Calculated properties

Task: estimate the r2SCAN result for tetragonal SnNb5Ge2 in I4/mcm.
Answer: mean Bader basin volume (Nb) 16.5 Å³, mean Bader basin volume (Sn) 23.0 Å³ and mean Bader basin volume (Ge) 17.9 Å³

Q: What does r2SCAN give for monoclinic In5Zn2Mg12 in C2/m?
A: The mean Bader basin volume (Mg) is 9.9 Å³, the mean Bader basin volume (Zn) is 40.9 Å³ and the mean Bader basin volume (In) is 44.5 Å³.

Q: What does r²SCAN+rVV10 give for orthorhombic Bi2PbCaRb2 in Ibam?
A: The mean Bader basin volume (Rb) is 34.5 Å³, the mean Bader basin volume (Ca) is 17.3 Å³, the mean Bader basin volume (Pb) is 35.8 Å³ and the mean Bader basin volume (Bi) is 63.9 Å³.

Q: What does r²SCAN+rVV10 give for VSe2 in C2/m?
A: The mean Bader basin volume (V) is 9.7 Å³ and the mean Bader basin volume (Se) is 26.7 Å³.

Task: estimate the r2SCAN result for orthorhombic Ni6Sr3As2P4 in Immm.
Answer: mean Bader basin volume (Sr) 18.2 Å³, mean Bader basin volume (Ni) 12.6 Å³, mean Bader basin volume (As) 22.9 Å³ and mean Bader basin volume (P) 20.9 Å³

Task: estimate the r²SCAN+U+rVV10 result for MgV6O5F19 in P1.
Answer: mean Bader basin volume (Mg) 4.5 Å³, mean Bader basin volume (V) 6.5 Å³, mean Bader basin volume (O) 13.9 Å³ and mean Bader basin volume (F) 13.6 Å³

Q: What does r2SCAN give for monoclinic MnBa5N5 in C2/m?
A: The mean Bader basin volume (Ba) is 32.9 Å³, the mean Bader basin volume (Mn) is 7.9 Å³ and the mean Bader basin volume (N) is 18.1 Å³.

Q: What does r²SCAN+rVV10 give for monoclinic ULa2Na3Te6 in C2/m?
A: The mean Bader basin volume (Na) is 10.3 Å³, the mean Bader basin volume (La) is 23.5 Å³, the mean Bader basin volume (U) is 24.6 Å³ and the mean Bader basin volume (Te) is 50.4 Å³.

Task: estimate the r2SCAN result for trigonal Pd6Ni2Fe in P-3.
Answer: mean Bader basin volume (Fe) 11.1 Å³, mean Bader basin volume (Ni) 10.9 Å³ and mean Bader basin volume (Pd) 15.5 Å³

Q: What does r2SCAN give for orthorhombic CoY2B6 in Pbam?
A: The mean Bader basin volume (Y) is 12.5 Å³, the mean Bader basin volume (Co) is 11.2 Å³ and the mean Bader basin volume (B) is 9.7 Å³.

Task: estimate the r2SCAN result for monoclinic Pd3NiZrHf2As4 in Pm.
Answer: mean Bader basin volume (Hf) 13.7 Å³, mean Bader basin volume (Zr) 13.9 Å³, mean Bader basin volume (Ni) 13.5 Å³, mean Bader basin volume (Pd) 17.8 Å³ and mean Bader basin volume (As) 20.9 Å³

Task: estimate the r2SCAN result for NdMnSi2 in Cmcm.
Answer: mean Bader basin volume (Nd) 19.5 Å³, mean Bader basin volume (Mn) 13.9 Å³ and mean Bader basin volume (Si) 20.3 Å³

Task: estimate the r2SCAN result for Mg2Al in P-62m.
Answer: mean Bader basin volume (Mg) 8.1 Å³ and mean Bader basin volume (Al) 44.7 Å³

Q: What does r²SCAN+rVV10 give for monoclinic (C6H8N4)Cl2 in C2/m?
A: The mean Bader basin volume (C) is 9.6 Å³, the mean Bader basin volume (H) is 4.0 Å³, the mean Bader basin volume (N) is 14.0 Å³ and the mean Bader basin volume (Cl) is 35.5 Å³.

Task: estimate the r2SCAN result for rhombohedral ordered Sc2AgGa0.5Al0.5 in R-3m.
Answer: mean Bader basin volume (Sc) 12.2 Å³, mean Bader basin volume (Ag) 26.9 Å³, mean Bader basin volume (Ga) 28.5 Å³ and mean Bader basin volume (Al) 26.1 Å³

Task: estimate the r2SCAN result for cubic GaAg6Ba12 in Im-3.
Answer: mean Bader basin volume (Ba) 38.7 Å³, mean Bader basin volume (Ag) 40.9 Å³ and mean Bader basin volume (Ga) 64.9 Å³